HfTiSSe2Te [Pm], +2.25% shear strain between [001] and [010]; PBEsol+DMFT; largest long-lived d-shell local moment in the paramagnetic state 0.060 Bohr magnetons; max. d-shell μ_inst 1.486 Bohr magnetons; mass enhancement m*/m 1.087